When Mo solute occupying a host-atom site in the Σ5 (310)/[001] symmetric tilt GB of fcc Cu (40-site bicrystal (narrowest width 3.6 Å, GBs 12 Å apart) with one Mo per 0.20 nm² of GB, stretched normal to the GB plane at 0 K with the lateral cell vectors frozen) is calculated with GGA-PBEsol (remark: not checked against measurements; usually a few % past an instability), the theoretical strength σ_th (maximum normal stress in tension) is 23.4 GPa.